Simulation summary

Crystal & System & Theory & Remark & Quadrupole coupling C_Q of ¹⁷O [MHz] \\
\hline
amorphous InGaZnO4 of low density (5.24 g/cm³) & O atom (bonded to 1 In, 1 Ga and 1 Zn; 3.15 Å from the defect) at an O vacancy (charge 0; the missing O was bonded to 1 In, 1 Ga and 1 Zn; nearest metals Zn at 1.6 Å, Ga at 1.8 Å, In at 2.5 Å, Zn at 2.6 Å and In at 3.1 Å) & HSE06 on r²SCAN geometries & such values missed their lab check; a learned potential made the glass & 5.60 \\